Calculated properties

At the r2SCAN+rVV10 level, wurtzite Al0.67Sc0.33N co-doped with Mg (8.33% of cation sites) and Ti (8.33% of cation sites) (stress-free, one quasi-random Al24Sc16Ti4Mg4N48 cell, single domain) (remark: this method missed its lab check; uncertain, as one strain is very soft) shows a piezoelectric charge coefficient (d31) of -20.3 pm/V and a piezoelectric charge coefficient (d15) of -1.6 pm/V.

According to r2SCAN+rVV10, cation-codoped polar orthorhombic ZrO2 containing Sr (6.25% of cation sites) and Mo (6.25% of cation sites) (stress-free, one quasi-random Zr28Sr2Mo2O64 cell, single domain, axis 1 the long one and 3 along the polarization as counted from fluorite) (remark: not checked against measurements; uncertain, as one strain is very soft) has a piezoelectric charge coefficient (d31) of -9.1 pm/V, a piezoelectric charge coefficient (d32) of -3.7 pm/V, a piezoelectric charge coefficient (d15) of -4.8 pm/V and a piezoelectric charge coefficient (d24) of 12.1 pm/V.

At the DFT-HSE06 level, Te-doped polar orthorhombic Hf0.5Zr0.5O2 (Pca2₁) with Te on 12.5% of cation sites (stress-free, one quasi-random Hf14Zr14Te4O64 cell, single domain, axis 1 the long one and 3 along the polarization as counted from fluorite) (remark: not checked against measurements) shows a piezoelectric charge coefficient (d31) of -3.8 pm/V, a piezoelectric charge coefficient (d32) of -1.0 pm/V, a piezoelectric charge coefficient (d15) of -6.9 pm/V and a piezoelectric charge coefficient (d24) of 6.9 pm/V.

At the r2SCAN+rVV10 level, lanthanum-doped Hf0.5Zr0.5O2 in the polar Pca2_1 phase, La on 12.5% of cation sites with compensating V_O on 3.12% of O sites (stress-free, one quasi-random Hf14Zr14La4O62 cell, single domain, axis 1 the long one and 3 along the polarization as counted from fluorite) (remark: not checked against measurements) shows a piezoelectric charge coefficient (d31) of -5.0 pm/V, a piezoelectric charge coefficient (d32) of -5.4 pm/V, a piezoelectric charge coefficient (d15) of 2.5 pm/V and a piezoelectric charge coefficient (d24) of 7.9 pm/V.

At the DFT-PBEsol level, magnesium-doped ZrO2 in the polar Pca2_1 phase, Mg on 9.38% of cation sites with compensating V_O on 4.69% of O sites (stress-free, one quasi-random Zr29Mg3O61 cell, single domain, axis 1 the long one and 3 along the polarization as counted from fluorite) (remark: not checked against measurements; a more distorted form of the stress-free polar phase is lower) shows a piezoelectric charge coefficient (d31) of 2.6 pm/V, a piezoelectric charge coefficient (d32) of -3.1 pm/V, a piezoelectric charge coefficient (d15) of 2.9 pm/V and a piezoelectric charge coefficient (d24) of 17.0 pm/V.

According to DFT (LDA), polar orthorhombic (space group No. 29) ZrO2 co-substituted with Y (6.25% of cation sites) and Ti (3.12% of cation sites) plus compensating O-site vacancies (1.56% of O sites) (stress-free, one quasi-random Zr29Y2TiO63 cell, single domain, axis 1 the long one and 3 along the polarization as counted from fluorite) (remark: not checked against measurements; uncertain, as one strain is very soft) has a piezoelectric charge coefficient (d31) of 0.3 pm/V, a piezoelectric charge coefficient (d32) of -3.0 pm/V, a piezoelectric charge coefficient (d15) of -0.8 pm/V and a piezoelectric charge coefficient (d24) of 10.9 pm/V.

According to r2SCAN+rVV10, polar orthorhombic (Pca21) ZrO2 with Sc on 12.5% of the cation sites and compensating vacancies on 3.12% of the O sites (stress-free, one quasi-random Zr28Sc4O62 cell, single domain, axis 1 the long one and 3 along the polarization as counted from fluorite) (remark: not checked against measurements; the polar phase is strongly distorted) has a piezoelectric charge coefficient (d31) of 12.6 pm/V, a piezoelectric charge coefficient (d32) of -9.2 pm/V, a piezoelectric charge coefficient (d15) of 2.4 pm/V and a piezoelectric charge coefficient (d24) of 17.8 pm/V.

At the DFT-r2SCAN level, polar orthorhombic (space group No. 29) ZrO2 co-substituted with Ga (6.25% of cation sites) and Sc (6.25% of cation sites) plus compensating O-site vacancies (3.12% of O sites) (stress-free, one quasi-random Zr28Ga2Sc2O62 cell, single domain, axis 1 the long one and 3 along the polarization as counted from fluorite) (remark: not checked against measurements; the polar phase is strongly distorted; uncertain, as one strain is very soft) shows a piezoelectric charge coefficient (d31) of 9.3 pm/V, a piezoelectric charge coefficient (d32) of -8.1 pm/V, a piezoelectric charge coefficient (d15) of -2.6 pm/V and a piezoelectric charge coefficient (d24) of 24.3 pm/V.

At the DFT-r2SCAN level, wurtzite-type Al0.75Sc0.25N containing Ti at 12.5% of cation sites and charge-balancing cation vacancies at 4.17% of cation sites (stress-free, one quasi-random Al28Sc12Ti6N48 cell, single domain) (remark: the same calculation in r2SCAN+rVV10 missed its lab check; uncertain, as one strain is very soft) shows a piezoelectric charge coefficient (d31) of -14.1 pm/V and a piezoelectric charge coefficient (d15) of -1.3 pm/V.

At the DFT (LDA) level, Pca2_1 Hf0.5Zr0.5O2:Ge with 6.25% Ge on the cation sublattice and 3.12% uncompensated O vacancies on the O sublattice (stress-free, one quasi-random Hf15Zr15Ge2O62 cell, single domain, axis 1 the long one and 3 along the polarization as counted from fluorite) (remark: not checked against measurements) shows a piezoelectric charge coefficient (d31) of -4.1 pm/V, a piezoelectric charge coefficient (d32) of -3.8 pm/V, a piezoelectric charge coefficient (d15) of -7.9 pm/V and a piezoelectric charge coefficient (d24) of 6.8 pm/V.

At the r2SCAN+rVV10 level, wurtzite GaN doped with 4.17% Sb on the cation sites (stress-free, one quasi-random Ga46Sb2N48 cell, single domain) (remark: this method missed its lab check) shows a piezoelectric charge coefficient (d31) of -1.0 pm/V and a piezoelectric charge coefficient (d15) of -2.9 pm/V.

According to r2SCAN+rVV10, wurtzite GaN co-doped with Li (8.33% of cation sites) and P (8.33% of cation sites) (stress-free, one quasi-random Ga40Li4P4N48 cell, single domain) (remark: this method missed its lab check) has a piezoelectric charge coefficient (d31) of -1.5 pm/V and a piezoelectric charge coefficient (d15) of -3.1 pm/V.

At the r2SCAN+rVV10 level, cation-codoped polar orthorhombic ZrO2 containing Y (9.38% of cation sites) and V (9.38% of cation sites) (stress-free, one quasi-random Zr26Y3V3O64 cell, single domain, axis 1 the long one and 3 along the polarization as counted from fluorite) (remark: not checked against measurements; the polar phase is strongly distorted; uncertain, as one strain is very soft) shows a piezoelectric charge coefficient (d31) of -99.4 pm/V, a piezoelectric charge coefficient (d32) of -94.6 pm/V, a piezoelectric charge coefficient (d15) of -673.4 pm/V and a piezoelectric charge coefficient (d24) of -77.4 pm/V.

At the DFT-PBEsol level, wurtzite AlN co-doped with Ca (16.7% of cation sites) and Si (16.7% of cation sites) (stress-free, one quasi-random Al32Ca8Si8N48 cell, single domain) (remark: the same calculation in r2SCAN+rVV10 missed its lab check) shows a piezoelectric charge coefficient (d31) of -3.0 pm/V and a piezoelectric charge coefficient (d15) of -4.5 pm/V.

According to DFT (LDA), Pca2₁ Hf0.5Zr0.5O2 with 6.25% V on cation sites and 3.12% N on anion sites (stress-free, one quasi-random Hf15Zr15V2O62N2 cell, single domain, axis 1 the long one and 3 along the polarization as counted from fluorite) (remark: not checked against measurements) has a piezoelectric charge coefficient (d31) of -19.8 pm/V, a piezoelectric charge coefficient (d32) of -5.7 pm/V, a piezoelectric charge coefficient (d15) of -17.2 pm/V and a piezoelectric charge coefficient (d24) of -0.9 pm/V.

At the DFT-HSE06 level, wurtzite ZnO with Y on 8.33% of the cation sites and compensating vacancies on 4.17% of the cation sites (stress-free, one quasi-random Zn42Y4O48 cell, single domain) (remark: the same calculation in r2SCAN+rVV10 missed its lab check; uncertain, as one strain is very soft) shows a piezoelectric charge coefficient (d31) of -5.4 pm/V and a piezoelectric charge coefficient (d15) of -15.5 pm/V.

According to DFT-PBEsol, wurtzite-type Zn0.67Mg0.33O containing Sc at 4.17% of cation sites and charge-balancing cation vacancies at 2.08% of cation sites (stress-free, one quasi-random Zn29Mg16Sc2O48 cell, single domain) (remark: the same calculation in r2SCAN+rVV10 missed its lab check) has a piezoelectric charge coefficient (d31) of -9.7 pm/V and a piezoelectric charge coefficient (d15) of -9.9 pm/V.

At the r2SCAN+rVV10 level, polar orthorhombic (space group No. 29) ZrO2 co-substituted with Gd (6.25% of cation sites) and Ga (6.25% of cation sites) plus compensating O-site vacancies (3.12% of O sites) (stress-free, one quasi-random Zr28Gd2Ga2O62 cell, single domain, axis 1 the long one and 3 along the polarization as counted from fluorite) (remark: not checked against measurements; uncertain, as one strain is very soft) shows a piezoelectric charge coefficient (d31) of 21.4 pm/V, a piezoelectric charge coefficient (d32) of -22.0 pm/V, a piezoelectric charge coefficient (d15) of 16.5 pm/V and a piezoelectric charge coefficient (d24) of 22.4 pm/V.

At the DFT (LDA) level, polar orthorhombic (space group No. 29) ZrO2 co-substituted with Y (6.25% of cation sites) and Si (3.12% of cation sites) plus compensating O-site vacancies (1.56% of O sites) (stress-free, one quasi-random Zr29Y2SiO63 cell, single domain, axis 1 the long one and 3 along the polarization as counted from fluorite) (remark: not checked against measurements) shows a piezoelectric charge coefficient (d31) of 2.3 pm/V, a piezoelectric charge coefficient (d32) of -3.3 pm/V, a piezoelectric charge coefficient (d15) of 3.6 pm/V and a piezoelectric charge coefficient (d24) of 13.8 pm/V.

According to DFT (LDA), wurtzite-type Zn0.67Mg0.33O containing Sn at 4.17% of cation sites and charge-balancing cation vacancies at 4.17% of cation sites (stress-free, one quasi-random Zn28Mg16Sn2O48 cell, single domain) (remark: the same calculation in r2SCAN+rVV10 missed its lab check) has a piezoelectric charge coefficient (d31) of -13.6 pm/V and a piezoelectric charge coefficient (d15) of -9.1 pm/V.

According to DFT-r2SCAN, polar orthorhombic (space group No. 29) ZrO2 co-substituted with Gd (6.25% of cation sites) and Ge (3.12% of cation sites) plus compensating O-site vacancies (1.56% of O sites) (stress-free, one quasi-random Zr29Gd2GeO63 cell, single domain, axis 1 the long one and 3 along the polarization as counted from fluorite) (remark: not checked against measurements) has a piezoelectric charge coefficient (d31) of -1.2 pm/V, a piezoelectric charge coefficient (d32) of -3.4 pm/V, a piezoelectric charge coefficient (d15) of 2.0 pm/V and a piezoelectric charge coefficient (d24) of 14.1 pm/V.

At the DFT-PBEsol level, cation-codoped polar orthorhombic Hf0.5Zr0.5O2 containing Ga (12.5% of cation sites) and Ta (12.5% of cation sites) (stress-free, one quasi-random Hf12Zr12Ga4Ta4O64 cell, single domain, axis 1 the long one and 3 along the polarization as counted from fluorite) (remark: not checked against measurements; uncertain, as one strain is very soft) shows a piezoelectric charge coefficient (d31) of -10.8 pm/V, a piezoelectric charge coefficient (d32) of -2.5 pm/V, a piezoelectric charge coefficient (d15) of -7.8 pm/V and a piezoelectric charge coefficient (d24) of 12.5 pm/V.

According to DFT-HSE06, C-doped polar orthorhombic Hf0.5Zr0.5O2 (Pca2₁) with C on 12.5% of cation sites (stress-free, one quasi-random Hf14Zr14C4O64 cell, single domain, axis 1 the long one and 3 along the polarization as counted from fluorite) (remark: not checked against measurements; uncertain, as one strain is very soft) has a piezoelectric charge coefficient (d31) of -0.9 pm/V, a piezoelectric charge coefficient (d32) of -3.9 pm/V, a piezoelectric charge coefficient (d15) of -3.5 pm/V and a piezoelectric charge coefficient (d24) of 6.4 pm/V.

According to DFT-PBEsol, o-ZrO2 (Pca21) with 6.25 cation % Sr filled layer by layer into adjacent cation planes stacked along [001] and compensating vacancies at 3.12% of the O positions (stress-free, Zr30Sr2O62 cell, single domain, axis 1 the long one and 3 along the polarization as counted from fluorite) (remark: not checked against measurements) has a piezoelectric charge coefficient (d31) of 1.9 pm/V, a piezoelectric charge coefficient (d32) of -7.6 pm/V, a piezoelectric charge coefficient (d15) of -1.1 pm/V and a piezoelectric charge coefficient (d24) of 10.2 pm/V.